Relaxed structures from a DFT study of interstitial B at the coincidence interface of Al-terminated θ-CuAl2(001) with Ti(0001)

They can include metastable forms and reference structures, such as a clean host or a free molecule. Learned potentials proposed many of the starting structures, and made any amorphous part.

A periodic cell (Al60BCu30Ti60), relaxed in r2SCAN with the first 33 atoms held:
151
Lattice="6.0007 6.0007 0 -12.0015 6.0007 0 -1.7239 -0.3663 21.6312" pbc="T T T"
Cu -4.832 5.656 0.276
Al -7.832 8.625 0.277
Al -4.163 10.399 0.41
Al -1.536 2.36 0.466
Ti 0.922 6.165 18.392
Ti -7.492 8.605 18.368
Ti -3.84 4.972 18.502
Ti -0.301 1.353 18.566
Ti -6.139 2.636 18.611
Ti 3.599 5.186 18.623
Ti -8.747 3.722 18.656
Ti -0.957 4.064 18.813
Ti -9.323 6.45 18.86
Ti -4.796 7.582 18.874
Ti 1.766 3.114 19.14
Ti -6.548 5.341 19.232
Ti -2.065 6.854 19.246
Ti -3.009 1.9 19.301
Ti -5.499 10.45 19.293
Cu -2.578 4.207 20.701
Cu 0.561 7.338 20.675
Cu -8.02 9.751 20.707
Al -4.906 3.702 20.839
Cu -11.01 6.674 20.825
Al 1.985 5.353 20.946
Al -6.831 7.6 20.859
Al -1.377 0.163 21.082
Al -0.518 2.738 21.098
Al -9.131 5.097 21.092
Al -7.426 2.849 21.201
Al -4.099 6.186 21.247
Cu -3.94 8.69 21.194
Al -0.828 5.589 21.53
Cu -3.809 7.791 1.32
Cu -6.847 10.84 1.313
Cu -0.962 4.813 1.387
Cu 2.085 7.722 1.373
Cu -9.997 7.771 1.381
Cu -6.718 4.515 1.479
Al -7.859 6.678 2.369
Al -5.948 8.669 2.479
Al 0.083 2.757 2.629
Al -2.964 3.796 2.57
Al 3.073 3.821 2.579
Al 1.124 5.718 2.635
Al -1.914 6.789 2.587
Al 4.156 6.76 2.626
Al -2.814 9.725 2.609
Al -10.784 5.693 2.666
Al -4.852 5.77 2.73
Al 0.069 8.598 2.688
Cu -6.841 10.733 3.736
Cu -3.867 1.75 3.754
Cu -6.896 4.773 3.827
Cu -0.919 4.772 3.767
Cu -9.843 7.741 3.751
Cu -3.906 7.807 3.795
Al -1.817 2.711 4.921
Al 1.173 3.818 4.934
Al 3.09 5.684 4.942
Al 0.049 6.832 4.948
Al -7.823 8.725 4.932
Al 0.098 0.798 4.956
Al -4.828 3.821 4.952
Al -8.901 5.73 4.989
Al -2.962 5.753 4.974
Al -5.926 6.836 5.039
Al -1.857 8.72 5.037
Al -4.836 9.792 4.997
Cu -3.864 1.762 6.109
Cu -0.9 4.788 6.137
Cu -9.853 7.774 6.146
Cu -6.865 4.772 6.206
Cu -6.849 10.759 6.158
Cu -3.876 7.784 6.252
Al -1.788 0.841 7.24
Al 1.238 5.655 7.218
Al -5.884 2.708 7.292
Al 0.076 2.737 7.25
Al -2.976 3.856 7.264
Al -10.787 5.736 7.349
Al 3.187 3.765 7.373
Al -4.846 5.793 7.444
Al -7.784 6.838 7.363
Al -1.858 6.804 7.372
Al -2.887 9.801 7.447
Al -5.886 8.724 7.456
Cu -3.833 1.774 8.484
Cu -0.915 4.783 8.537
Cu -6.824 4.744 8.643
Cu -9.838 7.795 8.581
Cu -6.813 10.802 8.613
Cu -3.836 7.78 8.814
Al -0.058 1.057 9.495
Al 1.154 3.779 9.53
Al 3.185 5.792 9.529
Al -1.477 8.491 9.511
Al -4.702 10.018 9.649
Al -2.078 2.99 9.718
Al -4.836 3.733 9.73
Al -8.824 5.836 9.707
Al 0.433 6.491 9.659
Al -5.93 6.764 9.83
Al -2.791 5.848 10.022
Al -8.044 9.013 9.997
Ti -3.757 1.563 11.332
Ti -0.651 4.7 11.368
Ti -6.977 4.332 11.505
Ti -10.318 7.851 11.492
Ti -6.841 11.355 11.467
Ti -3.122 8.252 11.623
Ti 2.004 5.006 11.828
Ti -5.796 8.819 11.802
Ti -7.776 6.932 11.918
Ti -3.453 3.967 12.026
Ti -1.066 2.064 12.114
Ti -9.835 4.988 12.116
Ti -0.422 7.387 12.094
B -2.388 5.963 12.222
Ti -4.77 6.167 12.362
Ti -8.276 9.365 12.643
Ti -5.674 3.357 13.907
Ti 1.357 3.357 14.003
Ti -1.13 4.476 13.99
Ti 3.77 5.713 13.983
Ti -3.244 2.189 14.088
Ti -8.383 3.692 14.144
Ti -9.41 6.906 14.105
Ti -5.764 10.584 14.058
Ti -6.825 5.759 14.151
Ti -2.153 7.052 14.171
Ti -4.545 8.179 14.189
Ti 1.075 6.028 14.315
Ti -0.046 1.179 14.535
Ti -3.651 4.875 14.656
Ti -7.123 8.307 14.703
Ti -0.243 7.547 16.046
Ti -8.738 9.92 16.116
Ti -9.883 5.07 16.217
Ti -1.507 2.738 16.325
Ti -5.082 6.375 16.349
Ti -6.671 4.147 16.537
Ti 2.925 6.585 16.485
Ti 0.678 4.218 16.582
Ti -1.765 5.429 16.625
Ti -10.231 7.725 16.645
Ti -4.161 3.008 16.684
Ti -12.56 5.415 16.657
Ti -7.726 6.552 16.686
Ti -2.893 7.922 16.736
Ti -5.394 9.03 16.697

A slab (Al60BCu30Ti60, net moment 6.1 μB), relaxed in r2SCAN with the first 33 atoms held:
151
Lattice="6.0007 6.0007 0 -12.0015 6.0007 0 0 0 32.61" pbc="T T F"
Ti -7.492 8.605 13.248
Ti 0.922 6.165 13.272
Ti -0.301 1.353 13.446
Ti -3.84 4.972 13.382
Ti 3.599 5.186 13.503
Ti -0.138 8.637 13.491
Ti -2.746 9.723 13.536
Ti -0.957 4.064 13.693
Ti -9.323 6.45 13.74
Ti -4.796 7.582 13.754
Ti 1.766 3.114 14.02
Ti -6.548 5.341 14.112
Ti -2.065 6.854 14.126
Ti -3.009 1.9 14.181
Ti -5.499 10.45 14.173
Cu -2.578 4.207 15.581
Cu 0.561 7.338 15.555
Cu -8.02 9.751 15.587
Al -4.906 3.702 15.719
Cu -11.01 6.674 15.705
Al -6.831 7.6 15.739
Al 1.985 5.353 15.826
Al -0.518 2.738 15.978
Al -9.131 5.097 15.972
Al 4.624 6.164 15.962
Al -4.099 6.186 16.127
Cu -3.94 8.69 16.074
Al -1.425 8.85 16.081
Al -0.828 5.589 16.41
Cu -6.556 5.29 16.787
Al -9.556 8.259 16.788
Al -5.887 10.033 16.922
Al -3.26 1.994 16.977
Ti -1.62 5.178 5.631
Ti 1.312 1.888 6.645
Ti -6.996 4.147 6.55
Ti 2.46 6.937 6.6
Ti -2.891 8.023 6.638
Ti 5.453 5.886 6.653
Ti -7.824 7.024 6.691
Ti -5.834 8.959 6.732
Ti -3.822 3.781 6.839
Ti 0.908 4.74 6.752
Ti -1.338 2.563 6.994
Ti -3.762 10.848 6.962
Ti 3.519 3.67 7.099
Ti -4.819 6.166 7.149
Ti -0.286 7.113 7.157
B -2.615 5.66 7.457
Ti -5.743 3.255 8.817
Ti -1.035 4.521 8.772
Ti 3.76 5.679 8.795
Ti -6.823 5.751 8.928
Ti -9.442 6.793 8.885
Ti -5.691 10.592 8.941
Ti -3.251 2.206 9.033
Ti 1.528 3.315 8.981
Ti -4.59 8.095 8.988
Ti -2.124 7.023 9.138
Ti -2.445 9.663 9.082
Ti -0.12 1.261 9.233
Ti -7.25 8.391 9.248
Ti 1.152 6.009 9.251
Ti -3.666 4.848 9.445
Ti 3.321 3.906 11.021
Ti -0.257 7.519 11.001
Ti -1.486 2.734 11.204
Ti -9.872 5.031 11.194
Ti -5.102 6.329 11.237
Ti -6.719 4.151 11.397
Ti 2.951 6.582 11.371
Ti 0.7 4.208 11.481
Ti -1.791 5.399 11.499
Ti -7.743 6.615 11.46
Ti -10.257 7.698 11.46
Ti -5.472 8.99 11.478
Ti -6.53 11.45 11.508
Ti -4.17 3.016 11.578
Ti -2.939 7.899 11.628
Cu 3.398 4.487 17.821
Cu -5.543 7.426 17.824
Cu 0.267 1.409 17.89
Cu -2.714 4.455 17.905
Cu 0.331 7.378 17.902
Cu -2.448 10.141 17.983
Al -9.604 6.312 18.861
Al -7.692 8.318 18.951
Al -1.66 2.409 19.135
Al -4.707 3.425 19.104
Al 1.292 3.476 19.063
Al -3.662 6.418 19.105
Al 2.391 6.408 19.146
Al -4.551 9.36 19.105
Al -6.598 5.392 19.228
Al -0.644 5.373 19.163
Al -1.685 8.232 19.221
Al -6.547 11.337 19.164
Cu 3.378 4.375 20.234
Cu 0.384 1.389 20.256
Cu -8.647 4.409 20.325
Cu -2.673 4.399 20.297
Cu -5.668 7.442 20.277
Cu 0.377 7.394 20.309
Al -9.616 8.376 21.445
Al -3.599 2.358 21.491
Al -6.6 3.446 21.512
Al -0.606 3.459 21.48
Al 1.303 5.345 21.486
Al -10.674 5.37 21.467
Al -4.714 5.376 21.483
Al -1.692 6.448 21.505
Al 4.312 6.446 21.463
Al -7.714 6.472 21.502
Al -3.604 8.348 21.523
Al -6.611 9.448 21.463
Cu 0.348 1.404 22.658
Cu -8.652 4.406 22.709
Cu -2.663 4.415 22.687
Cu 3.351 4.413 22.66
Cu -5.659 7.416 22.694
Cu 0.355 7.404 22.711
Al -1.709 2.351 23.833
Al 1.306 3.451 23.832
Al -7.712 8.369 23.85
Al -6.6 11.353 23.832
Al -4.711 3.466 23.864
Al -6.603 5.37 23.869
Al -0.596 5.351 23.86
Al -9.603 6.467 23.852
Al -3.6 6.474 23.857
Al 2.404 6.452 23.854
Al -1.697 8.359 23.884
Al -4.709 9.467 23.868
Cu 0.348 1.405 25.115
Cu -2.655 4.409 25.134
Cu 3.345 4.41 25.131
Cu -8.657 4.411 25.167
Cu -5.661 7.423 25.155
Cu 0.354 7.407 25.168
Al -3.546 2.316 26.078
Al -6.551 3.515 26.101
Al -0.583 3.471 26.078
Al 1.257 5.298 26.081
Al -4.721 5.354 26.1
Al -7.754 6.513 26.092
Al -1.732 6.476 26.105
Al 4.284 6.479 26.081
Al -9.597 8.347 26.101
Al -3.568 8.315 26.1
Al -6.583 9.51 26.093
Al -4.742 11.337 26.091

A slab (Al60Cu30Ti60, net moment 5.1 μB), relaxed in r2SCAN with the first 33 atoms held:
150
Lattice="6.0007 6.0007 0 -12.0015 6.0007 0 0 0 32.61" pbc="T T F"
Ti -7.492 8.605 13.248
Ti 0.922 6.165 13.272
Ti -0.301 1.353 13.446
Ti -3.84 4.972 13.382
Ti 3.599 5.186 13.503
Ti -0.138 8.637 13.491
Ti -2.746 9.723 13.536
Ti -0.957 4.064 13.693
Ti -9.323 6.45 13.74
Ti -4.796 7.582 13.754
Ti 1.766 3.114 14.02
Ti -6.548 5.341 14.112
Ti -2.065 6.854 14.126
Ti -3.009 1.9 14.181
Ti -5.499 10.45 14.173
Cu -2.578 4.207 15.581
Cu 0.561 7.338 15.555
Cu -8.02 9.751 15.587
Al -4.906 3.702 15.719
Cu -11.01 6.674 15.705
Al -6.831 7.6 15.739
Al 1.985 5.353 15.826
Al -0.518 2.738 15.978
Al -9.131 5.097 15.972
Al 4.624 6.164 15.962
Al -4.099 6.186 16.127
Cu -3.94 8.69 16.074
Al -1.425 8.85 16.081
Al -0.828 5.589 16.41
Cu -6.556 5.29 16.787
Al -9.556 8.259 16.788
Al -5.887 10.033 16.922
Al -3.26 1.994 16.977
Ti -7.071 4.193 6.635
Ti -2.213 5.499 6.565
Ti 1.299 1.828 6.688
Ti 0.694 4.708 6.693
Ti 5.436 5.883 6.697
Ti 2.479 6.772 6.657
Ti -7.879 7.085 6.699
Ti -3.026 8.281 6.706
Ti -5.916 8.991 6.736
Ti -4.052 3.573 6.764
Ti -1.343 2.51 7.018
Ti -9.743 4.918 7.023
Ti 3.453 3.724 7.1
Ti -0.176 7.312 7.098
Ti -4.934 6.163 7.151
Ti -5.778 3.29 8.899
Ti -1.03 4.456 8.877
Ti 3.781 5.667 8.856
Ti -6.873 5.782 8.944
Ti -9.447 6.824 8.94
Ti -3.25 2.206 9.008
Ti 1.513 3.347 8.952
Ti -2.107 6.984 8.968
Ti -4.602 8.078 8.991
Ti -5.673 10.599 8.962
Ti 1.136 6.028 9.18
Ti -7.267 8.425 9.25
Ti -2.474 9.666 9.192
Ti -0.122 1.267 9.255
Ti -3.67 4.862 9.329
Ti 3.293 3.9 11.043
Ti -0.289 7.49 10.985
Ti -1.507 2.71 11.242
Ti -9.891 5.049 11.237
Ti -5.104 6.317 11.209
Ti -6.728 4.161 11.437
Ti 2.914 6.589 11.376
Ti -4.19 3.037 11.54
Ti 0.677 4.223 11.466
Ti -1.827 5.375 11.461
Ti 5.449 5.448 11.509
Ti -7.747 6.628 11.47
Ti -10.275 7.714 11.48
Ti -5.468 8.982 11.483
Ti -2.942 7.874 11.584
Cu 3.398 4.488 17.821
Cu -5.543 7.425 17.824
Cu 0.266 1.408 17.89
Cu -2.716 4.456 17.905
Cu 0.332 7.377 17.902
Cu -2.448 10.141 17.983
Al -9.604 6.313 18.861
Al -7.692 8.318 18.951
Al -1.661 2.41 19.135
Al -4.707 3.425 19.105
Al 1.291 3.476 19.062
Al -3.662 6.418 19.105
Al 2.391 6.408 19.147
Al -4.551 9.359 19.105
Al -6.598 5.392 19.228
Al -0.645 5.373 19.163
Al -1.685 8.232 19.221
Al -6.547 11.336 19.164
Cu 3.378 4.375 20.234
Cu 0.384 1.389 20.256
Cu -8.647 4.41 20.325
Cu -2.673 4.399 20.297
Cu -5.668 7.443 20.277
Cu 0.376 7.394 20.309
Al -9.617 8.376 21.445
Al -3.599 2.358 21.491
Al -6.6 3.446 21.512
Al -0.606 3.46 21.48
Al 1.302 5.346 21.486
Al -10.675 5.37 21.466
Al -4.714 5.376 21.483
Al -1.692 6.448 21.505
Al 4.311 6.446 21.463
Al -7.715 6.473 21.502
Al -3.604 8.348 21.523
Al -6.612 9.448 21.462
Cu 0.347 1.404 22.658
Cu -8.653 4.406 22.709
Cu -2.663 4.415 22.687
Cu 3.351 4.414 22.66
Cu -5.659 7.417 22.694
Cu 0.354 7.404 22.711
Al -1.71 2.351 23.833
Al 1.305 3.451 23.832
Al -7.713 8.369 23.849
Al -6.6 11.353 23.832
Al -4.712 3.466 23.864
Al -6.603 5.37 23.868
Al -0.597 5.351 23.86
Al -9.604 6.467 23.851
Al -3.6 6.474 23.857
Al 2.403 6.452 23.854
Al -1.697 8.359 23.884
Al -4.709 9.467 23.868
Cu 0.348 1.406 25.114
Cu -2.656 4.41 25.134
Cu 3.344 4.41 25.132
Cu -8.657 4.411 25.166
Cu -5.662 7.423 25.154
Cu 0.354 7.407 25.169
Al -3.546 2.316 26.079
Al -6.551 3.515 26.101
Al -0.584 3.47 26.079
Al 1.256 5.298 26.081
Al -4.722 5.354 26.1
Al -7.754 6.512 26.092
Al -1.733 6.477 26.105
Al 4.284 6.479 26.08
Al -9.597 8.346 26.1
Al -3.569 8.315 26.1
Al -6.583 9.51 26.092
Al -4.742 11.338 26.091

A slab (Al60BCu30Ti60, net moment 8.7 μB), relaxed in r2SCAN with the first 33 atoms held:
151
Lattice="6.0007 6.0007 0 -12.0015 6.0007 0 0 0 32.61" pbc="T T F"
Ti -7.492 8.605 13.248
Ti 0.922 6.165 13.272
Ti -0.301 1.353 13.446
Ti -3.84 4.972 13.382
Ti 3.599 5.186 13.503
Ti -0.138 8.637 13.491
Ti -2.746 9.723 13.536
Ti -0.957 4.064 13.693
Ti -9.323 6.45 13.74
Ti -4.796 7.582 13.754
Ti 1.766 3.114 14.02
Ti -6.548 5.341 14.112
Ti -2.065 6.854 14.126
Ti -3.009 1.9 14.181
Ti -5.499 10.45 14.173
Cu -2.578 4.207 15.581
Cu 0.561 7.338 15.555
Cu -8.02 9.751 15.587
Al -4.906 3.702 15.719
Cu -11.01 6.674 15.705
Al -6.831 7.6 15.739
Al 1.985 5.353 15.826
Al -0.518 2.738 15.978
Al -9.131 5.097 15.972
Al 4.624 6.164 15.962
Al -4.099 6.186 16.127
Cu -3.94 8.69 16.074
Al -1.425 8.85 16.081
Al -0.828 5.589 16.41
Cu -6.556 5.29 16.787
Al -9.556 8.259 16.788
Al -5.887 10.033 16.922
Al -3.26 1.994 16.977
Ti -8.391 7.298 6.336
Ti 5.145 5.635 6.404
B -6.47 6.447 6.402
Ti -6.999 4.349 6.489
Ti -1.896 5.444 6.476
Ti 2.527 6.774 6.542
Ti 0.803 4.568 6.592
Ti -4.042 3.531 6.762
Ti -2.94 8.34 6.786
Ti -6.021 8.589 6.78
Ti 0.999 1.49 6.881
Ti -1.383 2.411 7.134
Ti -9.725 4.953 7.059
Ti -0.084 7.387 7.146
Ti 3.456 3.772 7.248
Ti -4.484 6.089 7.199
Ti -6.808 5.946 8.709
Ti -5.767 3.398 8.888
Ti -1.01 4.438 8.886
Ti 3.802 5.739 8.907
Ti -5.715 10.605 8.863
Ti -3.328 2.163 9.034
Ti 1.457 3.279 8.965
Ti -9.376 6.865 9.011
Ti -2.072 6.982 8.968
Ti -4.507 8.143 9.02
Ti 1.15 5.946 9.158
Ti -2.383 9.729 9.191
Ti -0.076 1.208 9.415
Ti -7.211 8.466 9.357
Ti -3.589 4.788 9.459
Ti -0.241 7.519 10.939
Ti 3.266 3.907 11.015
Ti -1.53 2.721 11.226
Ti -9.904 5.063 11.17
Ti -5.079 6.349 11.16
Ti -6.682 4.185 11.435
Ti -7.725 6.614 11.44
Ti 2.917 6.582 11.403
Ti 0.674 4.203 11.482
Ti -1.783 5.403 11.487
Ti -10.229 7.715 11.536
Ti -5.411 8.995 11.518
Ti -6.56 11.401 11.513
Ti -4.181 3.029 11.592
Ti -2.894 7.891 11.596
Cu 3.399 4.487 17.821
Cu -5.543 7.426 17.824
Cu 0.267 1.409 17.891
Cu -2.713 4.456 17.905
Cu 0.331 7.378 17.902
Cu -2.447 10.142 17.983
Al -9.604 6.313 18.861
Al -7.691 8.318 18.951
Al -1.661 2.41 19.135
Al -4.705 3.425 19.104
Al 1.292 3.477 19.063
Al -3.661 6.418 19.104
Al 2.391 6.408 19.146
Al -4.55 9.36 19.105
Al -6.597 5.393 19.227
Al -0.644 5.374 19.163
Al -1.685 8.233 19.222
Al -6.546 11.337 19.164
Cu 3.379 4.376 20.234
Cu 0.385 1.39 20.256
Cu -8.646 4.41 20.325
Cu -2.672 4.4 20.297
Cu -5.667 7.444 20.278
Cu 0.377 7.395 20.31
Al -9.616 8.377 21.445
Al -3.598 2.359 21.491
Al -6.599 3.447 21.512
Al -0.605 3.46 21.481
Al 1.303 5.346 21.486
Al -10.673 5.371 21.467
Al -4.713 5.377 21.483
Al -1.691 6.449 21.505
Al 4.312 6.447 21.463
Al -7.713 6.473 21.502
Al -3.603 8.348 21.524
Al -6.61 9.449 21.463
Cu 0.348 1.405 22.658
Cu -8.651 4.407 22.709
Cu -2.662 4.416 22.688
Cu 3.352 4.415 22.66
Cu -5.658 7.418 22.695
Cu 0.356 7.405 22.712
Al -1.709 2.352 23.833
Al 1.307 3.452 23.832
Al -6.599 11.354 23.832
Al -4.71 3.467 23.864
Al -6.602 5.371 23.869
Al -0.595 5.352 23.861
Al -9.603 6.468 23.852
Al -3.599 6.475 23.857
Al 2.405 6.453 23.854
Al -7.711 8.37 23.85
Al -1.696 8.36 23.885
Al -4.708 9.468 23.868
Cu 0.349 1.406 25.114
Cu -2.654 4.41 25.134
Cu 3.346 4.411 25.132
Cu -8.655 4.412 25.167
Cu -5.66 7.424 25.155
Cu 0.355 7.407 25.169
Al -3.545 2.317 26.079
Al -6.55 3.516 26.101
Al -0.582 3.471 26.079
Al 1.258 5.299 26.081
Al -4.72 5.354 26.101
Al -7.754 6.515 26.092
Al -1.732 6.478 26.105
Al 4.285 6.481 26.081
Al -9.597 8.348 26.101
Al -3.567 8.317 26.101
Al -6.581 9.511 26.093
Al -4.74 11.338 26.091

A slab (Al60Cu30Ti60, net moment 8.7 μB), relaxed in r2SCAN with the first 33 atoms held:
150
Lattice="6.0007 6.0007 0 -12.0015 6.0007 0 0 0 32.61" pbc="T T F"
Ti -7.492 8.605 13.248
Ti 0.922 6.165 13.272
Ti -0.301 1.353 13.446
Ti -3.84 4.972 13.382
Ti 3.599 5.186 13.503
Ti -0.138 8.637 13.491
Ti -2.746 9.723 13.536
Ti -0.957 4.064 13.693
Ti -9.323 6.45 13.74
Ti -4.796 7.582 13.754
Ti 1.766 3.114 14.02
Ti -6.548 5.341 14.112
Ti -2.065 6.854 14.126
Ti -3.009 1.9 14.181
Ti -5.499 10.45 14.173
Cu -2.578 4.207 15.581
Cu 0.561 7.338 15.555
Cu -8.02 9.751 15.587
Al -4.906 3.702 15.719
Cu -11.01 6.674 15.705
Al -6.831 7.6 15.739
Al 1.985 5.353 15.826
Al -0.518 2.738 15.978
Al -9.131 5.097 15.972
Al 4.624 6.164 15.962
Al -4.099 6.186 16.127
Cu -3.94 8.69 16.074
Al -1.425 8.85 16.081
Al -0.828 5.589 16.41
Cu -6.556 5.29 16.787
Al -9.556 8.259 16.788
Al -5.887 10.033 16.922
Al -3.26 1.994 16.977
Ti 1.293 1.81 6.696
Ti -4.161 3.511 6.728
Ti -7.104 4.206 6.659
Ti 0.618 4.687 6.7
Ti -2.292 5.415 6.683
Ti 5.403 5.878 6.699
Ti 2.474 6.678 6.656
Ti -7.845 7.078 6.711
Ti -3.007 8.282 6.72
Ti -5.911 9.005 6.72
Ti -1.353 2.501 7.009
Ti -9.782 4.931 6.989
Ti -4.942 6.133 7.025
Ti 3.435 3.726 7.093
Ti -0.166 7.317 7.08
Ti -5.82 3.267 8.904
Ti 1.516 3.348 8.947
Ti -1.038 4.422 8.909
Ti 3.782 5.661 8.878
Ti -6.849 5.795 8.93
Ti -9.44 6.815 8.939
Ti -4.633 8.031 8.946
Ti -3.262 2.205 8.965
Ti -2.092 6.978 8.963
Ti -5.667 10.595 8.961
Ti 1.12 6.027 9.175
Ti -7.286 8.444 9.249
Ti -2.517 9.68 9.171
Ti -0.124 1.271 9.254
Ti -3.707 4.872 9.28
Ti -0.302 7.473 11.009
Ti 3.28 3.901 11.057
Ti -5.106 6.299 11.237
Ti -1.524 2.691 11.262
Ti -9.898 5.049 11.256
Ti -6.751 4.155 11.423
Ti 2.896 6.589 11.371
Ti -4.205 3.047 11.512
Ti 0.66 4.222 11.461
Ti -1.857 5.364 11.454
Ti 5.442 5.447 11.505
Ti -7.751 6.633 11.461
Ti -10.282 7.714 11.479
Ti -5.477 8.971 11.461
Ti -2.951 7.874 11.571
Cu 3.398 4.488 17.821
Cu -5.543 7.425 17.824
Cu 0.266 1.408 17.89
Cu -2.716 4.455 17.905
Cu 0.332 7.377 17.902
Cu -2.448 10.141 17.983
Al -9.604 6.313 18.861
Al -7.692 8.318 18.951
Al -1.661 2.409 19.135
Al -4.708 3.425 19.104
Al 1.291 3.476 19.062
Al -3.661 6.419 19.105
Al 2.391 6.408 19.147
Al -4.551 9.36 19.105
Al -6.598 5.392 19.228
Al -0.645 5.373 19.163
Al -1.684 8.232 19.221
Al -6.547 11.336 19.164
Cu 3.378 4.375 20.234
Cu 0.384 1.389 20.256
Cu -8.647 4.41 20.325
Cu -2.674 4.399 20.296
Cu -5.668 7.443 20.278
Cu 0.376 7.394 20.309
Al -9.617 8.375 21.445
Al -3.599 2.358 21.491
Al -6.6 3.446 21.512
Al -0.606 3.459 21.48
Al 1.302 5.345 21.485
Al -10.675 5.37 21.467
Al -4.714 5.376 21.483
Al -1.693 6.448 21.504
Al 4.312 6.445 21.463
Al -7.714 6.472 21.502
Al -3.604 8.348 21.523
Al -6.612 9.448 21.463
Cu 0.347 1.404 22.657
Cu -8.653 4.406 22.709
Cu -2.663 4.415 22.687
Cu 3.351 4.413 22.66
Cu -5.659 7.417 22.695
Cu 0.354 7.404 22.711
Al -1.71 2.351 23.832
Al 1.306 3.451 23.831
Al -6.6 11.353 23.832
Al -4.712 3.466 23.863
Al -6.604 5.37 23.87
Al -0.597 5.351 23.86
Al -9.604 6.467 23.851
Al -3.6 6.474 23.857
Al 2.403 6.453 23.853
Al -7.713 8.37 23.85
Al -1.697 8.359 23.884
Al -4.709 9.467 23.869
Cu 0.347 1.405 25.114
Cu -2.655 4.409 25.133
Cu 3.345 4.41 25.131
Cu -8.656 4.411 25.167
Cu -5.662 7.423 25.156
Cu 0.354 7.406 25.167
Al -3.548 2.317 26.078
Al -6.55 3.514 26.101
Al -0.583 3.471 26.078
Al 1.257 5.298 26.08
Al -4.721 5.353 26.1
Al -7.757 6.515 26.092
Al -1.732 6.476 26.105
Al 4.283 6.48 26.08
Al -9.599 8.348 26.101
Al -3.568 8.314 26.1
Al -6.582 9.511 26.093
Al -4.741 11.338 26.092

A slab (Al60BCu30Ti60, net moment 5.2 μB), relaxed in r2SCAN with the first 33 atoms held:
151
Lattice="6.0007 6.0007 0 -12.0015 6.0007 0 0 0 32.61" pbc="T T F"
Ti -7.492 8.605 13.248
Ti 0.922 6.165 13.272
Ti -0.301 1.353 13.446
Ti -3.84 4.972 13.382
Ti 3.599 5.186 13.503
Ti -0.138 8.637 13.491
Ti -2.746 9.723 13.536
Ti -0.957 4.064 13.693
Ti -9.323 6.45 13.74
Ti -4.796 7.582 13.754
Ti 1.766 3.114 14.02
Ti -6.548 5.341 14.112
Ti -2.065 6.854 14.126
Ti -3.009 1.9 14.181
Ti -5.499 10.45 14.173
Cu -2.578 4.207 15.581
Cu 0.561 7.338 15.555
Cu -8.02 9.751 15.587
Al -4.906 3.702 15.719
Cu -11.01 6.674 15.705
Al -6.831 7.6 15.739
Al 1.985 5.353 15.826
Al -0.518 2.738 15.978
Al -9.131 5.097 15.972
Al 4.624 6.164 15.962
Al -4.099 6.186 16.127
Cu -3.94 8.69 16.074
Al -1.425 8.85 16.081
Al -0.828 5.589 16.41
Cu -6.556 5.29 16.787
Al -9.556 8.259 16.788
Al -5.887 10.033 16.922
Al -3.26 1.994 16.977
Ti 0.573 4.346 6.348
Ti -7.21 4.781 6.304
B -0.296 8.864 6.371
Ti -5.6 9.187 6.522
Ti -4.158 3.422 6.591
Ti 5.359 5.904 6.623
Ti 1.432 1.708 6.65
Ti -2.321 5.486 6.705
Ti 2.498 6.444 6.746
Ti -7.545 7.343 6.828
Ti -2.48 8.462 6.777
Ti -1.364 2.469 7.098
Ti -4.921 6.148 7.115
Ti 3.576 3.806 7.173
Ti -9.742 4.976 7.194
Ti -0.095 6.86 7.197
Ti -5.939 3.213 8.656
Ti 1.53 3.393 8.864
Ti -1.028 4.452 8.919
Ti -4.561 8.127 8.893
Ti -3.361 2.153 8.952
Ti 3.897 5.749 8.98
Ti -6.861 5.772 9.015
Ti -2.15 6.924 9.041
Ti -9.298 6.952 8.977
Ti -5.654 10.637 8.999
Ti 0.024 1.276 9.258
Ti -3.735 4.766 9.269
Ti 1.228 5.928 9.342
Ti -7.153 8.462 9.336
Ti -2.492 9.642 9.349
Ti 3.297 3.933 11.015
Ti -0.276 7.488 10.96
Ti -1.517 2.694 11.163
Ti -9.849 5.131 11.187
Ti -5.042 6.35 11.158
Ti -6.668 4.159 11.408
Ti 2.956 6.611 11.447
Ti -4.177 3.016 11.531
Ti 0.67 4.184 11.474
Ti -1.833 5.35 11.472
Ti -7.68 6.628 11.519
Ti -10.215 7.745 11.511
Ti -5.388 9.009 11.489
Ti -6.515 11.454 11.542
Ti -2.904 7.852 11.627
Cu 3.399 4.488 17.821
Cu -5.543 7.426 17.825
Cu 0.268 1.41 17.891
Cu -2.715 4.456 17.905
Cu 0.332 7.379 17.902
Cu -2.448 10.142 17.983
Al -9.604 6.313 18.861
Al -7.691 8.318 18.951
Al -1.66 2.411 19.134
Al -4.706 3.426 19.104
Al 1.292 3.477 19.063
Al -3.661 6.419 19.106
Al 2.391 6.408 19.146
Al -4.551 9.36 19.105
Al -6.598 5.393 19.228
Al -0.645 5.374 19.163
Al -1.685 8.233 19.222
Al -6.546 11.337 19.164
Cu 3.379 4.376 20.234
Cu 0.384 1.39 20.256
Cu -8.647 4.41 20.325
Cu -2.673 4.4 20.297
Cu -5.667 7.443 20.278
Cu 0.377 7.395 20.309
Al -9.616 8.377 21.446
Al -3.598 2.359 21.491
Al -6.6 3.446 21.513
Al -0.606 3.46 21.48
Al 1.303 5.346 21.486
Al -10.674 5.371 21.467
Al -4.713 5.377 21.484
Al -1.692 6.448 21.505
Al 4.312 6.446 21.463
Al -7.714 6.473 21.502
Al -3.604 8.348 21.524
Al -6.611 9.449 21.463
Cu 0.347 1.405 22.658
Cu -8.652 4.407 22.709
Cu -2.663 4.416 22.688
Cu 3.352 4.414 22.66
Cu -5.659 7.417 22.695
Cu 0.355 7.405 22.711
Al -1.71 2.352 23.833
Al 1.306 3.452 23.832
Al -7.712 8.37 23.85
Al -6.6 11.354 23.832
Al -4.711 3.466 23.864
Al -6.603 5.371 23.869
Al -0.596 5.352 23.861
Al -9.604 6.468 23.852
Al -3.6 6.475 23.858
Al 2.404 6.453 23.854
Al -1.697 8.36 23.885
Al -4.708 9.468 23.869
Cu 0.348 1.406 25.115
Cu -2.655 4.41 25.134
Cu 3.345 4.411 25.131
Cu -8.656 4.412 25.167
Cu -5.661 7.424 25.155
Cu 0.354 7.407 25.168
Al -3.547 2.317 26.079
Al -6.55 3.515 26.101
Al -0.583 3.471 26.079
Al 1.257 5.299 26.081
Al -4.721 5.354 26.101
Al -7.755 6.515 26.092
Al -1.732 6.478 26.105
Al 4.284 6.48 26.081
Al -9.598 8.349 26.101
Al -3.568 8.316 26.1
Al -6.582 9.511 26.093
Al -4.741 11.338 26.091
